Relaxed structures from a DFT study of an O vacancy holding one H in amorphous Sn-Zn oxide (Sn:Zn = 1:2)

They can include metastable forms and reference structures, such as a clean host or a free molecule. Learned potentials proposed many of the starting structures, and made any amorphous part.

A periodic cell (HO87Sn22Zn44, charge +1), relaxed in r2SCAN:
154
Lattice="12.4159 0 0 0 12.4159 0 0 0 12.4159" pbc="T T T"
O 11.222 2.466 0.006
O 7.033 11.826 0.005
O 6.587 5.73 0.105
O 1.951 6.245 0.146
Sn 4.864 8.954 0.218
Sn 2.359 4.271 0.338
Zn 8.87 8.632 0.276
O 0.7 10.833 0.54
O 2.816 9.275 0.573
O 9.151 4.089 0.65
Sn 5.072 12.129 0.664
O 2.879 2.366 0.795
O 3.011 11.988 0.784
O 10.4 11.65 0.859
O 0.18 8.001 1.176
O 8.843 1.406 1.316
Zn 8.483 11.899 1.266
Sn 11.219 4.116 1.445
Zn 11.484 10.112 1.402
Zn 11.118 0.947 1.511
Zn 7.538 4.87 1.48
O 4.314 7.412 1.53
O 0.813 3.916 1.721
O 4.003 4.63 1.697
Sn 2.177 7.586 1.654
O 5.311 10.352 1.721
Zn 4.814 2.84 1.804
O 9.902 8.866 1.901
Sn 1.964 10.809 2.096
O 5.112 1.009 2.222
Zn 1.614 2.122 2.277
O 10.459 5.679 2.424
Zn 11.208 7.417 2.397
O 0.321 0.772 2.527
O 6.786 3.374 2.635
Zn 5.18 6.12 2.589
O 10.709 2.682 2.81
Zn 8.656 2.5 2.94
O 2.326 9.075 3.085
O 0.046 10.578 3.138
O 8.268 11.219 3.061
O 7.037 6.036 3.192
O 1.876 6.293 3.219
Zn 2.901 4.658 3.429
Zn 6.35 10.525 3.39
Zn 9.085 9.405 3.568
Zn 3.938 0.711 3.739
O 2.416 11.895 3.71
O 2.846 2.739 3.782
Zn 9.406 12.101 4.23
O 4.748 4.975 4.278
O 11.645 7.596 4.334
O 7.3 9.093 4.338
Sn 0.481 12.271 4.339
Sn 6.734 4.387 4.423
Zn 10.017 5.603 4.351
Zn 0.369 9.178 4.399
Zn 11.665 2.913 4.461
O 8.778 4.022 4.546
O 5.461 11.889 4.516
Zn 3.332 8.604 4.627
O 8.507 1.312 4.702
O 11.812 4.797 4.845
Zn 7.14 7.256 4.772
Zn 6.631 0.919 5.047
Sn 0.73 6.29 5.008
O 10.999 12.357 5.142
O 0.697 1.742 5.172
O 4.803 7.553 5.289
O 1.628 8.044 5.466
O 9.799 9.746 5.519
O 2.273 5.033 5.634
O 9.043 6.786 5.597
O 3.58 0.983 5.72
O 6.71 2.847 5.743
Sn 2.531 2.726 5.83
O 0.564 10.841 5.87
O 6.538 5.619 6.141
Sn 8.795 2.747 6.194
Sn 4.336 5.614 6.196
Zn 7.953 9.629 6.226
O 3.606 9.883 6.19
O 10.813 2.806 6.352
Sn 4.555 11.734 6.403
Zn 10.584 7.959 6.494
O 4.097 3.668 6.772
Zn 1.653 9.488 6.849
O 6.171 10.427 6.831
Sn 10.98 11.02 6.76
O 12.044 6.402 6.877
O 6.051 0.646 6.993
Zn 12.283 1.688 7.037
Zn 11.087 4.631 7.111
Sn 5.157 8.62 7.067
O 7.105 8.091 7.2
Zn 5.522 2.49 7.366
O 8.979 4.48 7.465
Sn 8.123 6.375 7.476
O 1.617 2.295 7.597
O 9.144 11.51 7.574
O 11.633 9.392 7.694
O 4.275 6.84 7.801
Zn 7.277 11.847 7.877
O 11.572 0.205 8.029
O 8.531 1.988 8.081
O 9.68 7.409 8.211
O 1.639 8.111 8.204
O 3.705 11.879 8.22
Zn 2.798 1.066 8.591
Sn 0.429 6.524 8.702
Zn 9.697 0.57 8.808
O 6.081 3.423 8.909
O 12.006 4.676 8.924
O 4.588 9.159 8.895
Sn 8.006 3.68 9.234
O 7.6 5.732 9.402
O 2.182 5.982 9.548
Sn 3.229 7.801 9.515
Zn 0.175 9.415 9.462
Zn 4.778 10.986 9.551
Zn 0.189 0.183 9.728
O 3.522 2.417 9.687
Zn 2.756 4.157 9.714
O 6.682 11.557 9.684
H 12.009 1.919 9.821
Zn 9.897 8.166 9.936
O 11.95 7.573 10.188
O 2.015 9.331 10.31
O 9.743 3.708 10.41
O 12.028 10.958 10.426
O 1.984 0.129 10.495
Zn 5.205 3.004 10.607
Sn 11.885 3.541 10.622
O 9.481 0.636 10.736
Zn 6.825 0.689 10.845
O 7.422 2.564 10.983
O 9.281 9.751 11.036
Zn 7.416 10.344 11.021
O 1.378 3.572 11.108
Zn 7.195 6.823 11.061
O 4.401 7.545 11.151
Zn 10.398 11.348 11.327
O 3.966 4.38 11.387
Zn 2.99 1.537 11.453
O 9.131 7.138 11.47
O 4.446 10.686 11.469
O 5.022 1.171 11.649
Zn 9.608 5.376 11.617
Sn 2.193 10.81 11.585
Zn 0.136 6.896 11.942
Sn 9.178 2.272 11.965
O 11.561 5.134 12.006
O 6.82 8.705 12.011
Zn 4.73 5.915 12.19

A periodic cell (HO87Sn22Zn44, charge +1), relaxed in HSE06:
154
Lattice="12.4159 0 0 0 12.4159 0 0 0 12.4159" pbc="T T T"
O 7.028 11.831 0.022
O 6.551 5.718 0.104
O 1.97 6.227 0.161
Sn 4.856 8.949 0.217
Zn 8.864 8.618 0.272
Sn 2.349 4.257 0.356
O 0.718 10.814 0.542
O 9.152 4.093 0.644
O 2.822 9.255 0.564
Sn 5.069 12.116 0.662
O 2.854 2.355 0.798
O 3.02 11.954 0.796
O 10.398 11.66 0.852
O 0.204 7.981 1.172
O 8.861 1.428 1.303
Zn 8.487 11.927 1.281
Sn 11.215 4.121 1.437
Zn 11.479 10.134 1.405
Zn 11.117 0.962 1.494
Zn 7.521 4.854 1.464
O 4.312 7.4 1.513
O 0.799 3.916 1.716
O 3.979 4.61 1.712
Sn 2.182 7.578 1.654
O 5.315 10.344 1.707
Zn 4.789 2.821 1.808
O 9.91 8.863 1.893
Sn 1.959 10.79 2.098
O 5.099 0.99 2.214
Zn 1.595 2.125 2.292
O 10.48 5.677 2.42
Zn 11.225 7.419 2.391
O 0.297 0.774 2.541
O 6.788 3.372 2.647
Zn 5.178 6.1 2.572
O 10.714 2.71 2.808
Zn 8.667 2.515 2.941
O 2.353 9.072 3.064
O 0.056 10.572 3.135
O 8.279 11.224 3.071
O 7.03 6.026 3.189
O 1.869 6.304 3.221
Zn 6.359 10.524 3.377
Zn 2.9 4.669 3.452
Zn 9.084 9.408 3.558
Zn 3.947 0.659 3.739
O 2.392 11.892 3.694
O 2.83 2.746 3.795
O 4.758 4.976 4.28
O 11.655 7.59 4.33
O 7.302 9.078 4.318
Zn 9.392 12.106 4.273
Sn 0.471 12.262 4.334
Sn 6.737 4.39 4.421
Zn 10.031 5.61 4.351
Zn 0.345 9.187 4.423
Zn 11.675 2.929 4.464
O 5.481 11.881 4.526
O 8.776 4.037 4.553
Zn 3.329 8.607 4.627
O 8.52 1.334 4.712
Zn 7.136 7.243 4.767
O 11.826 4.812 4.87
Sn 0.739 6.304 5.011
Zn 6.646 0.925 5.063
O 0.701 1.726 5.16
O 11.009 12.339 5.154
O 4.799 7.553 5.292
O 1.625 8.056 5.46
O 9.79 9.766 5.524
O 2.288 5.064 5.629
O 9.04 6.789 5.605
O 3.603 0.968 5.71
O 6.729 2.859 5.739
Sn 2.551 2.697 5.818
O 0.556 10.833 5.863
O 6.534 5.612 6.136
Sn 8.804 2.772 6.191
Sn 4.332 5.615 6.185
Zn 7.94 9.597 6.201
O 3.628 9.891 6.185
O 10.815 2.815 6.352
Sn 4.583 11.732 6.407
Zn 10.573 7.965 6.524
O 4.099 3.666 6.741
Zn 1.681 9.498 6.839
O 6.176 10.413 6.837
Sn 10.975 11.027 6.771
O 12.06 6.417 6.887
O 6.068 0.64 6.99
Zn 12.29 1.681 7.018
Zn 11.099 4.64 7.119
Sn 5.151 8.61 7.058
O 7.086 8.071 7.186
Zn 5.541 2.504 7.348
O 8.978 4.49 7.463
Sn 8.113 6.369 7.469
O 1.637 2.278 7.565
O 9.158 11.55 7.571
O 11.606 9.406 7.702
O 4.26 6.841 7.78
Zn 7.282 11.826 7.89
O 11.595 0.205 8.03
O 8.546 2.019 8.071
O 9.645 7.412 8.216
O 1.631 8.136 8.214
O 3.728 11.888 8.209
Zn 2.818 1.072 8.589
Sn 0.439 6.537 8.701
Zn 9.716 0.604 8.799
O 6.092 3.391 8.919
O 12.021 4.696 8.932
O 4.578 9.153 8.874
Sn 8.006 3.679 9.23
O 7.586 5.715 9.383
O 2.185 6.008 9.539
Sn 3.224 7.817 9.508
Zn 0.174 9.413 9.472
Zn 4.782 10.975 9.547
Zn 0.199 0.153 9.735
O 3.498 2.421 9.707
O 6.68 11.559 9.696
H 11.99 1.955 9.811
Zn 2.74 4.172 9.75
Zn 9.886 8.16 9.942
O 11.956 7.565 10.183
O 2.027 9.343 10.312
O 9.743 3.718 10.4
O 12 10.948 10.427
O 1.989 0.1 10.51
Zn 5.189 3.003 10.605
Sn 11.88 3.556 10.619
O 9.497 0.659 10.731
Zn 6.824 0.691 10.864
O 7.442 2.564 10.98
O 9.261 9.745 11.045
Zn 7.398 10.342 11.041
O 1.359 3.598 11.124
Zn 7.173 6.806 11.065
O 4.394 7.559 11.134
Zn 10.371 11.35 11.32
O 3.951 4.369 11.409
Zn 2.987 1.524 11.459
O 9.103 7.127 11.46
O 4.448 10.678 11.472
Zn 9.614 5.375 11.613
Sn 2.212 10.796 11.601
O 5.019 1.165 11.664
Zn 0.16 6.883 11.939
Sn 9.188 2.285 11.954
O 11.558 5.135 12.006
O 6.798 8.7 12.02
Zn 4.691 5.93 12.184
O 11.217 2.486 12.413

A periodic cell (HO87Sn22Zn44, net moment 1 μB), relaxed in r2SCAN:
154
Lattice="12.4159 0 0 0 12.4159 0 0 0 12.4159" pbc="T T T"
O 6.643 5.728 0.065
O 1.993 6.197 0.076
Sn 4.984 8.891 0.138
Zn 8.919 8.611 0.227
Sn 2.383 4.226 0.275
O 2.946 9.058 0.261
O 0.788 10.701 0.529
O 9.177 4.075 0.606
Sn 5.148 12.078 0.676
O 2.875 2.324 0.772
O 3.106 11.856 0.832
O 10.478 11.634 0.865
O 0.213 7.97 1.055
O 8.789 1.411 1.315
Zn 8.56 11.9 1.313
Sn 11.256 4.038 1.372
Zn 7.603 4.903 1.449
O 4.407 7.349 1.417
Zn 11.541 10.037 1.36
Zn 11.238 0.897 1.506
Sn 2.241 7.619 1.527
O 4.047 4.589 1.605
O 0.844 3.889 1.676
O 5.454 10.287 1.681
Zn 4.915 2.848 1.771
O 9.954 8.826 1.85
O 5.103 1.01 2.215
Zn 11.217 7.274 2.161
Sn 1.891 10.949 2.171
Zn 1.626 2.126 2.275
O 10.468 5.551 2.372
O 0.507 0.598 2.468
O 6.832 3.403 2.589
Zn 5.256 6.185 2.585
O 10.808 2.562 2.753
O 2.568 9.17 2.816
Zn 8.713 2.481 2.939
O 7.132 6.087 3.15
O 1.971 6.348 3.095
O 8.321 11.205 3.098
O 0.065 10.521 3.186
Zn 2.979 4.694 3.332
Zn 6.415 10.52 3.388
Zn 9.226 9.431 3.561
Zn 3.908 0.771 3.771
O 2.822 2.777 3.776
O 2.454 11.861 3.856
O 11.604 7.296 4.079
O 4.819 4.997 4.173
Sn 6.807 4.431 4.367
Zn 10.202 5.593 4.369
O 7.446 9.12 4.387
Sn 0.492 12.208 4.415
Zn 11.647 2.805 4.456
O 8.848 4.04 4.504
Zn 3.225 8.74 4.528
Zn 12.226 9.114 4.465
O 5.443 11.924 4.473
Zn 9.215 12.043 4.544
O 8.483 1.376 4.67
Zn 7.383 7.26 4.747
O 12.016 4.681 4.835
Sn 0.81 6.347 4.854
Zn 6.593 0.998 4.961
O 10.997 12.32 5.084
O 0.708 1.647 5.194
O 4.675 7.616 5.208
O 1.428 8.247 5.238
O 10.401 9.5 5.277
O 2.384 5.205 5.478
O 9.121 6.709 5.641
O 6.692 2.907 5.682
O 3.546 1.091 5.822
Sn 2.464 2.858 5.802
O 6.543 5.694 6.042
Sn 4.361 5.69 6.079
O 3.572 9.931 6.128
O 0.575 10.978 6.084
Sn 8.79 2.789 6.188
O 10.791 2.76 6.321
Zn 7.861 9.722 6.253
Sn 4.568 11.764 6.378
Zn 10.578 7.877 6.603
O 4.059 3.762 6.722
Sn 10.97 10.983 6.703
O 8.89 11.322 6.695
O 12.155 6.459 6.755
Zn 1.689 9.52 6.76
O 6.092 10.442 6.816
O 6.057 0.698 6.894
Zn 11.887 4.369 6.916
Sn 5.143 8.634 6.979
Zn 12.306 1.628 7.052
O 7.115 8.088 7.119
Zn 5.434 2.518 7.251
O 1.133 3.181 7.264
O 8.695 4.37 7.49
Sn 8.094 6.339 7.476
O 4.316 6.843 7.736
Zn 7.447 12.152 7.805
O 11.431 9.429 7.856
O 11.305 0.206 7.983
O 8.458 1.825 8.033
H 1.292 0.668 8.111
O 1.702 8.119 8.077
O 3.902 11.817 8.25
O 9.647 7.333 8.253
Sn 0.461 6.584 8.618
Zn 2.826 0.822 8.739
O 4.659 9.125 8.847
O 6.001 3.284 8.89
O 11.943 4.814 8.901
Zn 9.873 0.951 8.972
Sn 7.887 3.667 9.245
O 7.478 5.723 9.381
Zn 0.221 9.427 9.449
Zn 0.472 12.348 9.386
O 2.196 5.999 9.489
Sn 3.3 7.778 9.453
Zn 5.006 10.904 9.512
O 3.404 2.363 9.587
Zn 2.699 4.137 9.617
O 6.892 11.596 9.586
Zn 9.971 8.181 9.915
O 12.008 7.603 10.143
O 2.084 9.354 10.17
O 9.664 3.682 10.36
O 12.1 11.014 10.374
Sn 11.871 3.538 10.502
O 2.114 0 10.601
Zn 5.104 2.902 10.554
O 9.511 0.641 10.789
Zn 6.833 0.675 10.828
O 7.397 2.54 10.991
O 1.369 3.538 11.046
Zn 7.179 6.845 10.997
O 4.588 7.458 11.02
O 9.403 9.772 11.024
Zn 7.555 10.394 10.999
O 3.955 4.335 11.297
Zn 10.511 11.387 11.325
O 9.157 7.125 11.414
O 4.603 10.664 11.442
Zn 2.981 1.47 11.48
Zn 9.612 5.356 11.547
O 5.025 1.12 11.631
Sn 2.331 10.689 11.605
Zn 0.196 6.819 11.847
O 11.569 5.088 11.938
O 6.933 8.722 11.936
Sn 9.162 2.275 11.983
Zn 4.773 5.839 12.15
O 11.226 2.404 12.402
O 7.116 11.836 12.41

A periodic cell (HO87Sn22Zn44, net moment 1 μB), relaxed in HSE06:
154
Lattice="12.4159 0 0 0 12.4159 0 0 0 12.4159" pbc="T T T"
O 7.106 11.837 0.01
O 6.606 5.725 0.071
O 2.022 6.179 0.082
Sn 4.971 8.893 0.145
Zn 8.922 8.606 0.222
Sn 2.381 4.213 0.294
O 2.944 9.073 0.3
O 0.799 10.694 0.542
O 9.178 4.087 0.593
Sn 5.141 12.068 0.671
O 2.869 2.318 0.782
O 3.109 11.833 0.843
O 10.465 11.657 0.851
O 0.251 7.939 1.057
O 8.801 1.439 1.295
Zn 8.555 11.933 1.329
Sn 11.252 4.053 1.366
Zn 7.589 4.886 1.434
O 4.403 7.344 1.405
Zn 11.529 10.09 1.376
Zn 11.215 0.927 1.496
Sn 2.252 7.595 1.53
O 4.031 4.574 1.624
O 0.832 3.887 1.663
O 5.451 10.286 1.674
Zn 4.898 2.827 1.772
O 9.97 8.837 1.842
O 5.097 0.987 2.207
Zn 11.243 7.295 2.174
Sn 1.921 10.88 2.166
Zn 1.609 2.123 2.28
O 10.492 5.566 2.361
O 0.454 0.626 2.481
Zn 5.257 6.139 2.54
O 6.824 3.404 2.601
O 10.795 2.604 2.749
O 2.587 9.131 2.83
Zn 8.713 2.495 2.938
O 7.121 6.076 3.144
O 1.963 6.341 3.098
O 8.331 11.217 3.112
O 0.087 10.506 3.174
Zn 2.98 4.694 3.361
Zn 6.425 10.526 3.38
Zn 9.231 9.44 3.553
Zn 3.91 0.724 3.762
O 2.806 2.778 3.788
O 2.43 11.857 3.813
O 11.622 7.301 4.093
O 4.824 5.003 4.182
Zn 11.659 2.818 4.448
Sn 6.802 4.437 4.367
Zn 10.208 5.601 4.362
O 7.451 9.112 4.372
Sn 0.479 12.203 4.379
O 8.836 4.058 4.508
Zn 3.237 8.716 4.547
Zn 12.241 9.123 4.487
O 5.455 11.922 4.489
Zn 9.192 12.053 4.592
O 8.487 1.398 4.681
Zn 7.364 7.251 4.737
O 12.028 4.696 4.841
Sn 0.82 6.35 4.859
Zn 6.598 1.012 4.983
O 10.999 12.296 5.076
O 0.705 1.624 5.173
O 4.696 7.618 5.227
O 1.441 8.238 5.25
O 10.402 9.501 5.275
O 2.396 5.233 5.486
O 9.108 6.717 5.638
O 6.704 2.922 5.683
O 3.542 1.063 5.804
Sn 2.478 2.823 5.795
O 6.538 5.691 6.042
O 0.569 10.963 6.043
Sn 4.363 5.689 6.08
O 3.593 9.937 6.133
Sn 8.795 2.817 6.184
Zn 7.869 9.692 6.234
O 10.788 2.772 6.309
Sn 4.577 11.765 6.382
Zn 10.582 7.873 6.604
O 4.061 3.752 6.691
Sn 10.978 10.978 6.691
O 8.89 11.304 6.688
O 12.176 6.46 6.767
Zn 1.701 9.527 6.752
O 6.101 10.442 6.826
O 6.058 0.699 6.9
Zn 11.924 4.36 6.912
Zn 12.29 1.604 7.011
Sn 5.144 8.632 6.983
O 7.101 8.082 7.123
O 1.146 3.144 7.231
Zn 5.46 2.539 7.256
O 8.694 4.394 7.479
Sn 8.089 6.345 7.468
O 4.302 6.849 7.724
O 11.441 9.441 7.843
Zn 7.389 12.045 7.791
O 11.294 0.196 7.967
O 8.47 1.882 8.024
H 1.281 0.656 8.125
O 1.69 8.146 8.102
O 9.622 7.356 8.242
O 3.914 11.83 8.244
Sn 0.475 6.589 8.618
Zn 2.824 0.814 8.765
O 4.645 9.124 8.834
Zn 9.86 0.968 8.944
O 6.016 3.295 8.898
O 11.995 4.808 8.902
Sn 7.901 3.672 9.228
O 7.489 5.72 9.371
Sn 3.291 7.793 9.449
Zn 0.451 12.357 9.409
O 2.206 6.02 9.483
Zn 0.221 9.421 9.46
Zn 4.99 10.898 9.52
O 3.399 2.362 9.607
O 6.88 11.586 9.603
Zn 2.696 4.147 9.658
Zn 9.961 8.176 9.915
O 12.011 7.589 10.133
O 2.09 9.346 10.201
O 9.672 3.695 10.345
O 12.091 11.007 10.377
Zn 5.106 2.904 10.549
Sn 11.877 3.557 10.511
O 2.115 12.403 10.619
Zn 6.845 0.674 10.845
O 9.523 0.666 10.773
O 7.421 2.541 10.973
Zn 7.174 6.83 11.008
O 4.558 7.486 11.017
O 9.386 9.771 11.026
Zn 7.535 10.386 11.023
O 1.362 3.548 11.067
O 3.949 4.321 11.32
Zn 10.489 11.394 11.309
O 9.143 7.122 11.41
Zn 2.99 1.466 11.486
Zn 9.625 5.36 11.536
O 4.595 10.657 11.451
O 5.032 1.117 11.643
Sn 2.329 10.686 11.618
Zn 0.224 6.815 11.844
O 11.573 5.096 11.935
Sn 9.174 2.294 11.963
O 6.909 8.716 11.951
Zn 4.738 5.861 12.126
O 11.221 2.432 12.393

A periodic cell (HO87Sn22Zn44, charge -1), relaxed in r2SCAN:
154
Lattice="12.4159 0 0 0 12.4159 0 0 0 12.4159" pbc="T T T"
O 11.183 2.346 0.034
O 7.114 11.805 0.001
O 6.599 5.785 0.141
O 2.016 6.18 0.074
Sn 4.976 8.883 0.138
Zn 8.92 8.597 0.233
O 2.933 9.053 0.246
Sn 2.381 4.205 0.269
O 0.775 10.694 0.52
O 9.184 4.11 0.593
Sn 5.146 12.067 0.667
O 2.904 2.31 0.778
O 3.102 11.843 0.83
O 10.457 11.649 0.865
O 0.212 7.942 1.028
O 8.685 1.442 1.319
Sn 11.272 4.018 1.327
Zn 11.521 10.047 1.345
Zn 8.548 11.93 1.33
Zn 7.634 4.909 1.447
O 4.391 7.363 1.429
Zn 11.262 0.899 1.488
Sn 2.233 7.615 1.519
O 4.049 4.586 1.604
O 0.859 3.865 1.679
O 5.446 10.279 1.684
Zn 4.921 2.841 1.776
O 9.957 8.821 1.856
O 5.105 0.996 2.211
Zn 11.228 7.261 2.152
Sn 1.873 10.953 2.165
Zn 1.646 2.115 2.278
O 10.513 5.526 2.374
O 0.526 0.582 2.457
Zn 5.292 6.139 2.502
O 6.821 3.416 2.59
O 10.808 2.557 2.754
O 2.551 9.172 2.807
Zn 8.728 2.49 2.949
O 1.953 6.348 3.091
O 8.323 11.205 3.107
O 7.148 6.09 3.15
O 0.049 10.519 3.179
Zn 2.981 4.706 3.327
Zn 6.419 10.514 3.388
Zn 9.233 9.433 3.573
Zn 3.919 0.746 3.771
O 2.836 2.782 3.772
O 2.451 11.852 3.857
O 11.599 7.302 4.075
O 4.823 5.011 4.162
Sn 6.804 4.436 4.367
Zn 10.21 5.591 4.365
O 7.451 9.122 4.396
Sn 0.486 12.204 4.414
Zn 11.645 2.814 4.45
O 8.848 4.044 4.509
Zn 3.216 8.765 4.525
Zn 12.217 9.122 4.473
O 5.455 11.921 4.479
Zn 9.201 12.037 4.571
O 8.492 1.383 4.679
Zn 7.39 7.262 4.748
O 12.023 4.686 4.853
Sn 0.806 6.357 4.858
Zn 6.605 0.995 4.968
O 10.995 12.32 5.075
O 0.714 1.646 5.179
O 4.657 7.629 5.211
O 1.424 8.257 5.235
O 10.399 9.502 5.29
O 2.384 5.215 5.474
O 9.123 6.706 5.649
O 6.697 2.909 5.683
O 3.575 1.093 5.816
Sn 2.474 2.852 5.792
O 6.54 5.703 6.037
Sn 4.357 5.698 6.066
O 3.552 9.947 6.135
O 0.562 10.964 6.073
Sn 8.796 2.793 6.2
O 10.796 2.771 6.317
Zn 7.84 9.743 6.275
Sn 4.59 11.763 6.396
Zn 10.577 7.88 6.617
O 4.067 3.765 6.702
Sn 10.962 10.997 6.718
O 8.882 11.334 6.681
O 12.154 6.483 6.756
Zn 1.678 9.519 6.772
O 6.07 10.415 6.802
O 6.094 0.69 6.903
Zn 11.898 4.374 6.927
Zn 12.318 1.624 7.047
Sn 5.127 8.628 6.981
O 7.109 8.089 7.128
Zn 5.425 2.504 7.238
O 1.149 3.17 7.253
O 8.672 4.372 7.5
Sn 8.084 6.344 7.481
O 4.315 6.836 7.737
O 11.421 9.436 7.869
Zn 7.569 12.3 7.865
O 11.297 0.215 7.958
H 1.294 0.613 8.09
O 8.518 1.812 8.053
O 1.703 8.102 8.071
O 9.64 7.328 8.268
O 3.93 11.845 8.265
Sn 0.452 6.577 8.634
Zn 2.789 0.811 8.737
O 4.639 9.133 8.846
O 5.999 3.27 8.872
O 11.967 4.802 8.894
Zn 10.083 1.203 9.077
Sn 7.864 3.68 9.265
O 7.448 5.735 9.388
Zn 0.4 0.064 9.462
O 2.199 6 9.505
Sn 3.28 7.786 9.45
Zn 0.178 9.463 9.482
Zn 5.036 10.912 9.506
O 3.42 2.352 9.566
Zn 2.712 4.133 9.636
O 6.915 11.593 9.576
Zn 9.973 8.172 9.931
O 12.006 7.607 10.157
O 2.055 9.378 10.152
Sn 11.939 3.268 10.325
O 9.603 3.682 10.353
O 12.043 11.065 10.371
O 2.09 0.015 10.615
Zn 5.126 2.863 10.554
Zn 6.897 0.661 10.846
O 9.404 0.665 10.789
O 7.333 2.566 11.026
Zn 7.204 6.814 11.034
O 4.566 7.464 11.015
O 9.397 9.76 11.037
Zn 7.547 10.377 10.994
O 1.392 3.508 11.052
O 3.978 4.306 11.296
Zn 10.445 11.426 11.312
O 9.172 7.096 11.432
O 4.601 10.65 11.435
Zn 2.988 1.484 11.465
Zn 9.727 5.339 11.459
O 5.026 1.079 11.609
Sn 2.328 10.694 11.599
Zn 0.194 6.735 11.841
O 11.616 5.001 11.898
O 6.93 8.709 11.938
Sn 9.129 2.309 12.001
Zn 4.749 5.84 12.115

A periodic cell (HO87Sn22Zn44, charge -1), relaxed in HSE06:
154
Lattice="12.4159 0 0 0 12.4159 0 0 0 12.4159" pbc="T T T"
O 11.174 2.367 0.033
O 7.106 11.804 0.017
O 6.571 5.774 0.137
O 2.046 6.161 0.081
Sn 4.969 8.885 0.141
Zn 8.923 8.591 0.224
Sn 2.383 4.192 0.288
O 2.938 9.056 0.266
O 0.786 10.677 0.529
O 9.183 4.118 0.583
Sn 5.141 12.056 0.666
O 2.892 2.303 0.786
O 3.106 11.816 0.842
O 10.448 11.671 0.853
O 0.243 7.904 1.024
O 8.689 1.469 1.302
Sn 11.269 4.025 1.32
Zn 8.546 11.96 1.344
Zn 7.616 4.895 1.433
O 4.392 7.358 1.416
Zn 11.506 10.093 1.361
Zn 11.254 0.922 1.479
Sn 2.241 7.598 1.517
O 4.032 4.57 1.623
O 0.848 3.862 1.667
O 5.447 10.276 1.676
Zn 4.911 2.826 1.789
O 9.969 8.829 1.847
O 5.094 0.975 2.206
Zn 11.248 7.275 2.16
Sn 1.883 10.909 2.163
Zn 1.631 2.112 2.284
O 10.535 5.532 2.362
O 0.498 0.588 2.463
Zn 5.288 6.117 2.485
O 6.812 3.42 2.603
O 10.804 2.585 2.75
O 2.559 9.148 2.808
Zn 8.73 2.5 2.949
O 1.948 6.349 3.091
O 8.335 11.215 3.117
O 7.139 6.085 3.152
O 0.061 10.509 3.172
Zn 2.979 4.71 3.352
Zn 6.432 10.517 3.38
Zn 9.238 9.438 3.569
Zn 3.92 0.695 3.767
O 2.818 2.785 3.783
O 2.428 11.841 3.83
O 11.612 7.305 4.083
O 4.827 5.015 4.17
Zn 11.654 2.827 4.448
Sn 6.802 4.445 4.368
Zn 10.217 5.595 4.357
O 7.458 9.12 4.389
Sn 0.473 12.196 4.391
O 8.838 4.055 4.513
Zn 3.221 8.75 4.531
Zn 12.223 9.129 4.494
O 5.466 11.917 4.491
Zn 9.185 12.044 4.61
O 8.494 1.397 4.688
Zn 7.375 7.261 4.75
O 12.033 4.7 4.859
Sn 0.813 6.363 4.86
Zn 6.606 1.007 4.979
O 10.997 12.3 5.072
O 0.71 1.625 5.159
O 4.669 7.629 5.218
O 1.432 8.252 5.24
O 10.4 9.504 5.293
O 2.392 5.245 5.477
O 6.706 2.921 5.678
O 9.113 6.703 5.651
O 3.574 1.068 5.801
Sn 2.487 2.817 5.783
O 6.531 5.696 6.039
O 0.553 10.954 6.046
Sn 4.353 5.698 6.062
O 3.567 9.952 6.132
Sn 8.797 2.811 6.194
O 10.79 2.784 6.311
Zn 7.833 9.735 6.272
Sn 4.604 11.759 6.4
Zn 10.575 7.877 6.622
O 4.063 3.758 6.671
Sn 10.966 10.996 6.714
O 8.885 11.328 6.681
O 12.174 6.489 6.764
Zn 1.693 9.526 6.761
O 6.066 10.406 6.809
O 6.092 0.693 6.9
Zn 11.932 4.369 6.922
Zn 12.306 1.608 7.014
Sn 5.124 8.623 6.977
O 7.093 8.076 7.118
Zn 5.442 2.526 7.232
O 1.161 3.139 7.218
O 8.654 4.376 7.495
Sn 8.077 6.343 7.473
O 4.298 6.842 7.719
O 11.293 0.213 7.949
O 11.417 9.449 7.866
Zn 7.567 12.303 7.866
O 8.52 1.827 8.035
H 1.291 0.607 8.112
O 1.693 8.13 8.093
O 9.613 7.339 8.258
O 3.941 11.849 8.256
Sn 0.468 6.586 8.628
Zn 2.802 0.801 8.765
O 4.629 9.128 8.831
O 6.008 3.264 8.877
O 12.016 4.804 8.889
Zn 10.084 1.226 9.062
Sn 7.864 3.687 9.257
O 7.444 5.731 9.373
Sn 3.274 7.803 9.448
Zn 0.395 0.068 9.482
O 2.21 6.024 9.498
Zn 0.18 9.46 9.49
Zn 5.039 10.904 9.501
O 3.415 2.353 9.591
O 6.914 11.597 9.584
Zn 2.716 4.147 9.675
Zn 9.967 8.165 9.928
O 12.011 7.594 10.144
O 2.063 9.373 10.177
Sn 11.95 3.292 10.332
O 9.592 3.689 10.337
O 12.037 11.063 10.372
Zn 5.129 2.866 10.557
O 2.098 12.413 10.634
O 9.414 0.688 10.782
Zn 6.901 0.66 10.867
O 7.346 2.568 11.017
Zn 7.193 6.805 11.038
O 4.548 7.486 11.01
O 9.385 9.759 11.037
Zn 7.535 10.377 11.008
O 1.388 3.527 11.068
O 3.977 4.298 11.321
Zn 10.43 11.431 11.298
O 9.156 7.091 11.422
O 4.599 10.644 11.44
Zn 2.997 1.476 11.474
Zn 9.732 5.339 11.455
O 5.031 1.074 11.628
Sn 2.334 10.686 11.613
Zn 0.22 6.721 11.834
O 11.617 4.997 11.889
O 6.911 8.707 11.946
Sn 9.136 2.324 11.986
Zn 4.715 5.863 12.109
